Within DFT-PBEsol, Ti4VGe3 (I4/mcm) (+2.4% uniaxial strain along [110], other dimensions held) is found to have a near-Fermi-level density of states (DOS, window half-width ≈ 0.4 eV) of 0.902 states/eV per atom, a ΔE vs. the undeformed cell of 7.956 meV/atom and an axial stress under uniaxial loading (tensile positive) of 7.082 GPa.